Computed values

CsCdBr2Cl [P4/mmm] by PET-OMAD-S (machine-learned potential) → volume per atom 31.4 Å³/atom
Mn2Fe2Co3 [I4/mmm] by PET-OMat-S (machine-learned potential) → volume per atom 11.3 Å³/atom
Ca3V2O8 [C2/m] by DFT (PBEsol) → volume per atom 12.8 Å³/atom
Li2CuAgO4 [Pmm2] by DFT (r2SCAN) → volume per atom 11.3 Å³/atom
TlNbOBr4 [C2] by optB88-vdW → volume per atom 27.7 Å³/atom
scheelite-type barium tungstate [I4_1/a] by MACE-MPA-0 (machine-learned potential) → volume per atom 17.6 Å³/atom
Sr2Cu2HfSe5 [C2/m] by DFT (r2SCAN) → volume per atom 23.4 Å³/atom
W5As4 [I4/m] by DFT (PBEsol) → volume per atom 16.6 Å³/atom